Calculated properties

crystal & symmetry & system & method & remark & ¹¹B nuclear quadrupole coupling eQV_zz/h [MHz] \\
\hline
h-BN & P63/mmc & Si on B's site next to a vacancy of N, at the measured lattice, charge +1, spin 1/2, about C2 symmetry, nucleus: B with 2 N at 1.41 to 1.42 Å, with the most spin, mean of 2 alike & DD-PBE0 on HSE06 geometries & the sign means little, as η is near 1 & 3.36 \\